| Formula | Symmetry | Case | Method | Remark | Formation energy [eV per atom] | measured |
|---|---|---|---|---|---|---|
| TiBrCl | P4/nmm | - | SevenNet-l3i5 (machine-learned potential) | - | -0.90 | - |
| CoNiSi2 | P21 | - | optB86b-vdW | doubtful: it includes the strain energy of another functional's geometry | -0.52 | - |
| AlInN2 | P2/m | - | PET-OMat-S (machine-learned potential) | - | -0.33 | - |
| PbMnCl2I2 | P2/m | nanosheet, 1L | PBE+D3(BJ) | - | -0.94 | - |
| Te2GeO6 | P21/c | - | r2SCAN meta-GGA | doubtful: it includes the strain energy of another functional's geometry | -1.32 | - |
| NaLiS2 | C2/m | - | DFT (PBEsol) | - | -0.87 | - |
| Cs4Na3LiSi2O8 | P1 | - | DFT (PBEsol) | doubtful: it includes the strain energy of another functional's geometry | -2.18 | - |
| GaAlAsSb | R3m | - | PET-OMAD-S (machine-learned potential) | - | -0.19 | - |
| TaTe2 | P63mc | - | PBE+D3(BJ) | - | -0.32 | - |
| chalcopyrite AgGaSe2 | - | - | r2SCAN meta-GGA | - | -0.54 | formation enthalpy = -239.4 kJ/mol, or -0.6203 eV/atom (298 K, EMF) |
| Hf2SiGeO8 | P-1 | - | MACE-MPA-0+D3(BJ) (machine-learned potential) | - | -2.99 | - |
| Sn3S2Se4 | - | nanosheet | DFT (PBEsol) | - | -0.35 | - |
| Rb2KAsCl5F | I4mm | - | r2SCAN meta-GGA | - | -1.83 | - |
| Sb2Te2S | - | nanosheet | DFT-LDA | - | -0.06 | - |
| PtSnMoSe6 | R3 | - | DFT-LDA | doubtful: it includes the strain energy of another functional's geometry | -0.32 | - |
| LiAgNb2Te6 | C2/m | - | DFT (PBEsol) | - | -0.44 | - |